Calculated properties

HISS predicts that KYSeS (C2/m, monoclinic) (remark: doubtful: it includes the strain energy of another functional's geometry) has a mixing energy relative to KYS2 and KYSe2 in the P-3m1 structure of 7.188 meV/atom.
HSE predicts that K2Y2Se3S (Cm, monoclinic) (remark: doubtful: it includes the strain energy of another functional's geometry) has a mixing energy relative to KYS2 and KYSe2 in the P-3m1 structure of 4.471 meV/atom.